Computed values

## NbTa2Si6 (C2/m, no. 12)
r2SCAN meta-GGA results
calculated VBM–CBM gap: 0.00 eV